| formula | symmetry | system | functional | remark | result |
|---|---|---|---|---|---|
| (010) MgCdZn$_2$Se$_4$ surface | Cm | 4.1 Å thick film | r2SCAN | - | ionization energy 6.2 eV |
| CoPt$_6$Sn | P4/mmm | neutral Pt-on-Co antisite defect, 32-atom supercell | PBEsol | doubtful | net spin moment of the cell 2.744 μB |
| (110) Ca$_3$Mg$_4$Sc surface | P4/mmm | 10.7 Å thick film | MS-B86bl | doubtful: it includes the strain energy of another functional's geometry | surface energy 0.7 J/m2 |
| terbium(III) oxide (Tb$_2$O$_3$) | P$\bar{3}$m1 | (0001)-oriented surface, 11.5 Å thick film | r2SCAN | doubtful: the cells may be in different spin or electronic states, so their differences needn't come from the stated change | surface energy 1.7 J/m2 |
| NbWMoS$_6$ | P3m1 | Se substituting for S (site 1 of 6), 1 out of 24 | vdW-DF2 | doubtful: it includes the strain energy of another functional's geometry | substitution energy 0.9 eV |
| Ba$_3$LaS$_4$ | P2/c | - | PET-MAD-S 1.6 (machine-learned potential) | - | volume 31 Å³/atom |
| FrRb$_2$Br$_3$ | P$\bar{3}$m1 | - | PBEsol | - | theoretical band gap 4.0 eV |
| TiW$_3$O$_8$ | P2 | - | PBEsol | - | formation energy -2.2 eV/atom |
| WMoSeTe$_3$ | Pmn2$_1$ | two-dimensional structure, 1 ML | MVS | - | theoretical band gap 1.3 eV |
| (11$\bar{2}$0) MnRhAs surface | P6$_3$mc | 4.0 Å thick film | PBEsol | - | work function 4.4 eV |
| Zn4TeSe3 | R-3m | - | rVV10 | - | bulk modulus 28 GPa |
| SnSi$_3$Ge$_4$ | Pm | - | optB86b-vdW | - | theoretical gap between filled and empty levels 0.073 eV |
| (11$\bar{2}$0) Sr$_2$Au$_2$PAs surface | P$\bar{6}$m2 | 11.0 Å thick film | PBEsol | - | ionization energy 3.8 eV |
| ZrNbSn | I4/mmm | Si substituting for Sn, 1 in 10 | r²SCAN+rVV10 | - | density of states within about 0.4 eV of the Fermi level 0.551 states/eV per atom |
| calcium iridate (CaIrO$_3$) | P6$_3$22 | Ga substituting for Ir, 1 out of 6 | r²SCAN+SOC | - | density of states within about 0.4 eV of the Fermi level 0.370 states/eV per atom |
| FeCuGe$_4$ | Fmmm | Cr substituting for Fe, 1 out of 4 | PBEsol | - | density of states within about 0.4 eV of the Fermi level 0.469 states/eV per atom |